First-principles data

compound & system & method & remark & O 1s binding energy shift in the initial-state approximation, relative to the O mean in the pristine film [eV] & initial-state O 1s core-level shift (CLS) from the same atom's binding energy in the pristine structure [eV] \\
\hline
a-InGaZnO4 & O atom (bonded to 2 In, 1 Ga and 1 Zn; 3.51 Å from the defect) at interstitial H (charge -1; as a hydroxyl; nearest metals Ga at 2.6 Å, Zn at 2.6 Å, Zn at 2.8 Å, In at 2.9 Å and In at 3.1 Å) & DFT-r2SCAN & not checked against measurements; a learned potential made the glass; metals trap two of the electrons, and in HSE06 such forms are almost never as stable as charge +1; without the cell's charged background, about 0.2 eV higher per unit of positive charge; with the core hole its sign may differ & 0.33 & -0.05 \\